[r²SCAN] Rb2PdCl4F2 (C2/m, monoclinic), copper replacing palladium (Cu(Pd)), 1 of 4 replaced: calculated largest gap near EF = 0.528 eV, calculated energy of the lowest unoccupied state relative to the highest occupied state = 0.053 eV
[SevenNet-0 (machine-learned potential)] Ti6CuTe2 (P-62m, hexagonal): average volume per atom = 18 Å³/atom